Calculated properties

DFT (r2SCAN) predicts that the (301) surface plane of Mo2TaB2 [P4/mbm] has a work function Φ of 4.36 eV.